Simulation summary

r²SCAN+SOC gives Zr4Cu2Au2AlGa3 (Cmm2) an enthalpy of mixing ΔH_mix from the P-43m end members Zr4Au4AlGa3 and Zr4Cu4AlGa3 of 13.20 meV per atom.